DFT results

## amorphous Si3N4 surface with 4.3 NH2 nm⁻² and 4.3 NH nm⁻², reaction N-H* + MoCl5 → N-MoCl4* + HCl at a full inhibitor layer of dichlorodimethylsilane (bound by SiMe2Cl2 + H* → SiC2H6Cl* + HCl; 2.6 per nm²), less one molecule per cell,, in-plane cell area 1.16 nm²
r2SCAN+rVV10 results
remark: one patch of a glass that a learned potential made; the slab has a lower form
atoms-in-molecules (AIM) charge of the reacting N atom at the transition state: -1.56 e
atoms-in-molecules (AIM) charge of the reacting H atom at the transition state: 0.43 e
atoms-in-molecules (AIM) charge of the reacting Mo atom at the transition state: 2.15 e
atoms-in-molecules (AIM) charge of the reacting Cl atom at the transition state: -0.58 e